DFT results

r2SCAN+rVV10 on rescaled rev-vdW-DF2 geometries predicts that the C54-TiSi2(111) slab with one S atom substituted at the Ti site 4.7 Å below its Si-terminated surface (axes a < b < c, S relaxes off the site) (remark: the same calculation in rev-vdW-DF2 missed its lab check on pure metals; the clean surface is partly reconstructed) has a substitution energy (S taken from gaseous H2S minus H2, Ti returned to solid Ti) of 4.17 eV.
rev-vdW-DF2 predicts that one N atom filling a single Ni vacancy 1.7 Å beneath the Ni/Si-terminated (111) facet of NiSi (axes b < a < c, N relaxes off the site) (remark: this method missed its lab check on pure metals) has a substitution energy (N taken from gaseous NH3 minus 3/2 H2, Ni returned to ferromagnetic solid Ni) of 1.26 eV and a segregation energy (from the like site 4.0 Å deep, negative if this site is favored) of -1.03 eV.
rev-vdW-DF2 gives P in place of one Mo atom in the top plane of the Mo(100) surface (remark: this method missed its lab check on pure metals; metastable, as the impurity lies lower away from the site) a substitution energy (P taken from gaseous PH3 minus 3/2 H2, Mo returned to solid Mo) of -2.40 eV and a segregation energy (from the like site 4.6 Å deep, negative if this site is favored) of -2.51 eV.
r2SCAN+rVV10 on rescaled rev-vdW-DF2 geometries predicts that Sn_Si in δ-Ni2Si(100) (Ni termination, depth 3.5 Å) (axes b < a < c) (remark: the same calculation in rev-vdW-DF2 missed its lab check on pure metals; the clean slab may be magnetic) has a substitution energy (Sn taken from solid α-Sn, Si returned to solid Si) of 1.89 eV.
r2SCAN+rVV10 on rescaled rev-vdW-DF2 geometries predicts that a single platinum solute atom on a substitutional site 4.6 Å below the (110) surface of niobium (remark: the same calculation in rev-vdW-DF2 missed its lab check on pure metals) has a substitution energy (Pt taken from solid Pt, Nb returned to solid Nb) of -2.11 eV.
r2SCAN+rVV10 on rescaled rev-vdW-DF2 geometries gives a single germanium solute atom on a substitutional site 0.3 Å below the (10-11) surface of ruthenium (remark: the same calculation in rev-vdW-DF2 missed its lab check on pure metals) a substitution energy (Ge taken from solid Ge, Ru returned to solid Ru) of -1.51 eV and a segregation energy (from the like site 4.4 Å deep, negative if this site is favored) of -1.70 eV.
RPBE on rescaled rev-vdW-DF2 geometries predicts that substitutional B at the Ni site 0.2 Å below the Al/Ni-terminated NiAl(110) surface (remark: the same calculation in rev-vdW-DF2 missed its lab check on pure metals) has a substitution energy (B taken from gaseous BH3 minus 3/2 H2, Ni returned to ferromagnetic solid Ni) of 1.42 eV and a segregation energy (from the like site 4.2 Å deep, negative if this site is favored) of -0.54 eV.
rev-vdW-DF2 predicts that Pt-doped Rh(100) (one substitutional Pt in the topmost layer) (remark: this method missed its lab check on pure metals) has a substitution energy (Pt taken from solid Pt, Rh returned to solid Rh) of -0.38 eV and a segregation energy (from the like site 3.7 Å deep, negative if this site is favored) of -0.31 eV.
BEEF-vdW on rescaled rev-vdW-DF2 geometries predicts that the (112) slab of tetragonal MoSi2 with one N atom substituted at the Mo site 3.1 Å below its Si-terminated surface (N relaxes off the site) (remark: the same calculation in rev-vdW-DF2 missed its lab check on pure metals) has a substitution energy (N taken from gaseous NH3 minus 3/2 H2, Mo returned to solid Mo) of 4.05 eV and a segregation energy (from the like site 5.0 Å deep, negative if this site is favored) of -1.17 eV.
BEEF-vdW on rescaled rev-vdW-DF2 geometries gives the Nb_Ru defect 4.3 Å beneath the Al-terminated (100) surface of RuAl (remark: the same calculation in rev-vdW-DF2 missed its lab check on pure metals) a substitution energy (Nb taken from solid Nb, Ru returned to solid Ru) of 0.53 eV.
r2SCAN+rVV10 on rescaled rev-vdW-DF2 geometries gives Sn in place of one Si atom in the top plane of the Si-terminated NiSi2(111) surface (remark: the same calculation in rev-vdW-DF2 missed its lab check on pure metals) a substitution energy (Sn taken from solid α-Sn, Si returned to solid Si) of -0.22 eV and a segregation energy (from the like site 4.6 Å deep, negative if this site is favored) of -1.62 eV.
BEEF-vdW on rescaled rev-vdW-DF2 geometries gives H in place of one Sc atom 0.2 Å below the Al/Sc-terminated Al3Sc(111) surface (H sits at the side of the vacancy, whose formation is included) (remark: the same calculation in rev-vdW-DF2 missed its lab check on pure metals) a substitution energy (H taken from gaseous ½ H2, Sc returned to solid Sc) of 2.28 eV and a segregation energy (from the like site 4.9 Å deep, negative if this site is favored) of -0.81 eV.
rev-vdW-DF2 predicts that the Sb_Mo defect 0.6 Å beneath the Si-terminated (110) surface of Mo3Si (Sb relaxes off the site) (remark: this method missed its lab check on pure metals) has a substitution energy (Sb taken from gaseous SbH3 minus 3/2 H2, Mo returned to solid Mo) of -0.93 eV and a segregation energy (from the like site 4.1 Å deep, negative if this site is favored) of -2.50 eV.
BEEF-vdW on rescaled rev-vdW-DF2 geometries predicts that substitutional Ag at the Ru site 2.2 Å below the Ru/Si-terminated (110) surface of CsCl-type RuSi (remark: the same calculation in rev-vdW-DF2 missed its lab check on pure metals) has a substitution energy (Ag taken from solid Ag, Ru returned to solid Ru) of 2.68 eV.
rev-vdW-DF2 gives Ag in place of one Nb atom 1.2 Å below the Si-terminated NbSi2(10-12) surface (remark: this method missed its lab check on pure metals) a substitution energy (Ag taken from solid Ag, Nb returned to solid Nb) of 1.86 eV and a segregation energy (from the like site 4.1 Å deep, negative if this site is favored) of -1.64 eV.
RPBE on rescaled rev-vdW-DF2 geometries gives one Cu atom replacing one Si atom 0.5 Å under the Si-terminated (112) face of WSi2 in its tetragonal form (remark: the same calculation in rev-vdW-DF2 missed its lab check on pure metals) a substitution energy (Cu taken from solid Cu, Si returned to solid Si) of 0.22 eV and a segregation energy (from the like site 4.4 Å deep, negative if this site is favored) of -1.33 eV.
rev-vdW-DF2 predicts that Mg-doped Cu(110) (one substitutional Mg in the topmost layer) (remark: this method missed its lab check on pure metals) has a substitution energy (Mg taken from solid Mg, Cu returned to solid Cu) of -0.84 eV and a segregation energy (from the like site 3.7 Å deep, negative if this site is favored) of -0.75 eV.
rev-vdW-DF2 predicts that Mo substituting for one Al atom in the top layer of Al/Rh-terminated RhAl(110) (remark: this method missed its lab check on pure metals) has a substitution energy (Mo taken from solid Mo, Al returned to solid Al) of 2.96 eV and a segregation energy (from the like site 4.3 Å deep, negative if this site is favored) of -0.49 eV.
r2SCAN+rVV10 on rescaled rev-vdW-DF2 geometries gives Cu in place of one Ir atom 1.8 Å below the Ir(100) surface (remark: the same calculation in rev-vdW-DF2 missed its lab check on pure metals; the real surface reconstructs, unlike this one) a substitution energy (Cu taken from solid Cu, Ir returned to solid Ir) of 0.51 eV and a segregation energy (from the like site 3.8 Å deep, negative if this site is favored) of 0.05 eV.
RPBE on rescaled rev-vdW-DF2 geometries gives substitutional Cl at the Co site 0.2 Å below the Al/Co-terminated CoAl(110) surface (Cl relaxes off the site) (remark: the same calculation in rev-vdW-DF2 missed its lab check on pure metals) a substitution energy (Cl taken from gaseous HCl minus ½ H2, Co returned to ferromagnetic solid Co) of -0.56 eV and a segregation energy (from the like site 4.1 Å deep, negative if this site is favored) of -5.90 eV.
r2SCAN+rVV10 on rescaled rev-vdW-DF2 geometries gives Al in place of one N atom in the top plane of the N-terminated ε-TaN(10-11) surface (Al relaxes off the site) (remark: the same calculation in rev-vdW-DF2 missed its lab check on pure metals; metastable, as the impurity lies lower away from the site) a substitution energy (Al taken from solid Al, N returned to gaseous NH3 minus 3/2 H2) of 2.17 eV and a segregation energy (from the like site 4.8 Å deep, negative if this site is favored) of -6.35 eV.
r2SCAN+rVV10 on rescaled rev-vdW-DF2 geometries predicts that the Si-terminated CoSi2(111) surface with one Si atom at 6.1 Å depth replaced by Zr (remark: the same calculation in rev-vdW-DF2 missed its lab check on pure metals; the thin clean slab is slightly more stable with its upper planes slid) has a substitution energy (Zr taken from solid Zr, Si returned to solid Si) of 0.75 eV.